Simulation summary

We ran DFT-PBEsol on Zn diffusion in fcc Rh along the Σ3 (112) symmetric tilt grain boundary with tilt axis [11̄0] (remark: the same calculation in r2SCAN missed its lab check) and found that its E(substitutional Zn) − E(most stable Zn state there) is 0.00 eV, its energy of the Zn_Rh–V_Rh pair relative to the most stable Zn state there is 1.60 eV and its excess energy of interstitial or interstitialcy Zn over the most favorable Zn state there is 2.04 eV.